Simulation summary

Calculations on orthorhombic Ca2LaFe3O8 in Pmc2_1 with r2SCAN+U yield a number of 5d electrons per lanthanum atom in filled states of 1.2, a mean energy of the filled lanthanum 5d states measured from the valence band edge of -3.04 eV, a number of 4f electrons per lanthanum atom in filled states of 0.2, a mean energy of the filled lanthanum 4f states measured from the valence band edge of -2.18 eV, a number of 3d electrons per iron atom in filled states of 5.7 and a mean energy of the filled iron 3d states measured from the valence band edge of -5.60 eV.

With r2SCAN+rVV10, we obtain for monoclinic C12H22Au2Cl6F4P2 in C2/m a number of 5d electrons per gold atom in filled states of 9.6, a mean energy of the filled gold 5d states measured from the valence band edge of -1.92 eV, a number of 2p electrons per carbon atom in filled states of 3.0, a mean energy of the filled carbon 2p states measured from the valence band edge of -4.39 eV, a number of 3p electrons per phosphorus atom in filled states of 2.8 and a mean energy of the filled phosphorus 3p states measured from the valence band edge of -3.82 eV.

With r2SCAN, we obtain for monoclinic Ba3RhIn3 in C2/m a number of 5p electrons per barium atom in filled states of 5.9, a DOS-weighted average of E − EF over occupied Ba 5p states of -14.02 eV, a number of 4d electrons per rhodium atom in filled states of 8.7, a DOS-weighted average of E − EF over occupied Rh 4d states of -1.82 eV, a number of 5s electrons per indium atom in filled states of 1.5 and a DOS-weighted average of E − EF over occupied In 5s states of -5.19 eV.

Calculations on LaAlO3 in C2/c with r2SCAN yield a number of 5d electrons per lanthanum atom in filled states of 1.1, a mean energy of the filled lanthanum 5d states measured from the valence band edge of -2.05 eV, a number of 4f electrons per lanthanum atom in filled states of 0.2, a mean energy of the filled lanthanum 4f states measured from the valence band edge of -1.05 eV, a number of 3p electrons per aluminum atom in filled states of 0.7 and a mean energy of the filled aluminum 3p states measured from the valence band edge of -2.70 eV.

Calculations on tetragonal La2PtCuAs2O2 in P-4m2 with r2SCAN yield a number of 3d electrons per copper atom in filled states of 9.7, a DOS-weighted average of E − EF over occupied Cu 3d states of -3.21 eV, a number of 4s electrons per arsenic atom in filled states of 1.7, a DOS-weighted average of E − EF over occupied As 4s states of -11.60 eV, a number of 4p electrons per arsenic atom in filled states of 3.7 and a DOS-weighted average of E − EF over occupied As 4p states of -3.68 eV.

Calculations on tetragonal SrMgPd2Ga in I-4m2 with r2SCAN yield a number of 4d electrons per palladium atom in filled states of 9.5, a DOS-weighted average of E − EF over occupied Pd 4d states of -3.23 eV, a number of 4s electrons per gallium atom in filled states of 1.5, a DOS-weighted average of E − EF over occupied Ga 4s states of -6.33 eV, a number of 4p electrons per gallium atom in filled states of 2.6 and a DOS-weighted average of E − EF over occupied Ga 4p states of -2.82 eV.

Calculations on tetragonal Ca2FeO3Cl in P4/nmm with r2SCAN+U yield a number of 3d electrons per iron atom in filled states of 5.7, a mean energy of the filled iron 3d states measured from the valence band edge of -5.31 eV, a number of 2p electrons per oxygen atom in filled states of 5.3, a mean energy of the filled oxygen 2p states measured from the valence band edge of -2.54 eV, a number of 3p electrons per chlorine atom in filled states of 5.7 and a mean energy of the filled chlorine 3p states measured from the valence band edge of -2.98 eV.

With r2SCAN, we obtain for monoclinic lithium monoarsenide in P2_1/c a number of 4s electrons per arsenic atom in filled states of 1.7, a mean energy of the filled arsenic 4s states measured from the valence band edge of -10.84 eV, a number of 4p electrons per arsenic atom in filled states of 3.9 and a mean energy of the filled arsenic 4p states measured from the valence band edge of -3.00 eV.

With r2SCAN, we obtain for orthorhombic MnCo3Ga2 in Cmmm a number of 4p electrons per gallium atom in filled states of 2.5 and a DOS-weighted average of E − EF over occupied Ga 4p states of -4.20 eV.

With r2SCAN+rVV10, we obtain for Cs8Br3Cl4F in C2/m a number of 2p electrons per fluorine atom in filled states of 5.8 and a mean energy of the filled fluorine 2p states measured from the valence band edge of -0.59 eV.

With r2SCAN, we obtain for Sc2CoPt in Fm-3m a number of 3d electrons per scandium atom in filled states of 1.9, a DOS-weighted average of E − EF over occupied Sc 3d states of -2.43 eV, a number of 3d electrons per cobalt atom in filled states of 7.8, a DOS-weighted average of E − EF over occupied Co 3d states of -2.09 eV, a number of 5d electrons per platinum atom in filled states of 8.9 and a DOS-weighted average of E − EF over occupied Pt 5d states of -4.12 eV.

With r2SCAN, we obtain for monoclinic RbAlTi2O6 in C2/c a number of 4p electrons per rubidium atom in filled states of 6.0, a mean energy of the filled rubidium 4p states measured from the valence band edge of -8.39 eV, a number of 3p electrons per aluminum atom in filled states of 0.7, a mean energy of the filled aluminum 3p states measured from the valence band edge of -2.85 eV, a number of 3d electrons per titanium atom in filled states of 2.0 and a mean energy of the filled titanium 3d states measured from the valence band edge of -2.73 eV.

With r2SCAN, we obtain for hexagonal CaAu3In2 in P6/mmm a number of 5d electrons per gold atom in filled states of 9.7, a DOS-weighted average of E − EF over occupied Au 5d states of -4.89 eV, a number of 5s electrons per indium atom in filled states of 1.3, a DOS-weighted average of E − EF over occupied In 5s states of -6.21 eV, a number of 5p electrons per indium atom in filled states of 2.6 and a DOS-weighted average of E − EF over occupied In 5p states of -3.58 eV.

With r2SCAN, we obtain for orthorhombic Sr3Pd4Si4 in Immm a number of 4d electrons per palladium atom in filled states of 9.4, a DOS-weighted average of E − EF over occupied Pd 4d states of -3.57 eV, a number of 3p electrons per silicon atom in filled states of 3.2 and a DOS-weighted average of E − EF over occupied Si 3p states of -2.78 eV.

Calculations on C18H12F4MnN2O6 in P-1 with r2SCAN+rVV10 yield a number of 2p electrons per carbon atom in filled states of 2.4, a mean energy of the filled carbon 2p states measured from the valence band edge of -6.35 eV, a number of 2p electrons per oxygen atom in filled states of 4.8, a mean energy of the filled oxygen 2p states measured from the valence band edge of -5.17 eV, a number of 2p electrons per fluorine atom in filled states of 5.0 and a mean energy of the filled fluorine 2p states measured from the valence band edge of -7.35 eV.

Calculations on Sr2MnPd3Ge4 in P-4m2 with r2SCAN yield a number of 3d electrons per manganese atom in filled states of 5.5, a DOS-weighted average of E − EF over occupied Mn 3d states of -3.08 eV, a number of 4d electrons per palladium atom in filled states of 9.3, a DOS-weighted average of E − EF over occupied Pd 4d states of -3.49 eV, a number of 4s electrons per germanium atom in filled states of 1.6 and a DOS-weighted average of E − EF over occupied Ge 4s states of -8.56 eV.

With r2SCAN, we obtain for tetragonal VGaAsO in P4/nmm a number of 4s electrons per arsenic atom in filled states of 1.5, a DOS-weighted average of E − EF over occupied As 4s states of -11.83 eV, a number of 4p electrons per arsenic atom in filled states of 3.5, a DOS-weighted average of E − EF over occupied As 4p states of -4.28 eV, a number of 2p electrons per oxygen atom in filled states of 5.1 and a DOS-weighted average of E − EF over occupied O 2p states of -5.62 eV.

With r2SCAN, we obtain for orthorhombic LaY3In2 in Pmc2_1 a number of 5d electrons per lanthanum atom in filled states of 2.3, a DOS-weighted average of E − EF over occupied La 5d states of -1.29 eV, a number of 4f electrons per lanthanum atom in filled states of 0.1, a DOS-weighted average of E − EF over occupied La 4f states of -0.74 eV, a number of 4d electrons per yttrium atom in filled states of 1.9 and a DOS-weighted average of E − EF over occupied Y 4d states of -1.39 eV.

Calculations on orthorhombic Sr2YGaCr2O7 in Ima2 with r2SCAN+U yield a number of 4d electrons per yttrium atom in filled states of 1.3, a mean energy of the filled yttrium 4d states measured from the valence band edge of -4.05 eV, a number of 4s electrons per gallium atom in filled states of 0.5, a mean energy of the filled gallium 4s states measured from the valence band edge of -6.90 eV, a number of 4p electrons per gallium atom in filled states of 0.8 and a mean energy of the filled gallium 4p states measured from the valence band edge of -4.56 eV.

Calculations on Ca6As2ON in P4/mmm with r2SCAN yield a number of 2p electrons per nitrogen atom in filled states of 4.9 and a DOS-weighted average of E − EF over occupied N 2p states of -3.62 eV.

With r2SCAN+rVV10, we obtain for rhombohedral ordered SnTe0.5S0.5 in R-3m a number of 5s electrons per tin atom in filled states of 1.9, a DOS-weighted average of E − EF over occupied Sn 5s states of -6.58 eV, a number of 5p electrons per tin atom in filled states of 1.8, a number of 5s electrons per tellurium atom in filled states of 1.8, a DOS-weighted average of E − EF over occupied Te 5s states of -11.93 eV and a number of 5p electrons per tellurium atom in filled states of 4.3.

With r2SCAN, we obtain for monoclinic Na2CeNpS4 in P2/m a number of 5d electrons per cerium atom in filled states of 1.7, a number of 4f electrons per cerium atom in filled states of 1.2, a mean energy of the filled cerium 4f states measured from the valence band edge of -0.28 eV, a number of 6d electrons per neptunium atom in filled states of 1.9, a number of 5f electrons per neptunium atom in filled states of 4.2 and a mean energy of the filled neptunium 5f states measured from the valence band edge of -0.76 eV.

Calculations on trigonal BiPtTeO6 in P-31c with r2SCAN yield a number of 6s electrons per bismuth atom in filled states of 1.8, a DOS-weighted average of E − EF over occupied Bi 6s states of -10.62 eV, a number of 6p electrons per bismuth atom in filled states of 1.3, a DOS-weighted average of E − EF over occupied Bi 6p states of -5.84 eV, a number of 5d electrons per platinum atom in filled states of 7.7 and a DOS-weighted average of E − EF over occupied Pt 5d states of -5.18 eV.

With r2SCAN+rVV10, we obtain for tetragonal CaSn3Te4 in I4/mmm a number of 5s electrons per tin atom in filled states of 1.9, a mean energy of the filled tin 5s states measured from the valence band edge of -6.59 eV, a number of 5p electrons per tin atom in filled states of 1.9, a number of 5s electrons per tellurium atom in filled states of 1.8, a mean energy of the filled tellurium 5s states measured from the valence band edge of -11.70 eV and a number of 5p electrons per tellurium atom in filled states of 4.6.